GGA-PBEsol predicts that the scandium tungsten carbide ScWC<sub>2</sub> in I4<sub>1</sub>/amd, No. 141 has a volumetric mass density of 9.78 g/cm³, an E<sub>compound</sub> − E<sub>competing</sub> phases of 28 meV per atom and a total density of states (TDOS) at E<sub>F</sub> of 0.24 per eV per atom. r²SCAN gives Y6Sc7Te8Se6 in R-3 a volumetric mass density of 5.52 g/cm³, an E<sub>compound</sub> − E<sub>competing</sub> phases of 85 meV per atom, an atomisation energy per atom of 4.82 eV atom⁻¹ and a total density of states (TDOS) at E<sub>F</sub> of 0.43 per eV per atom.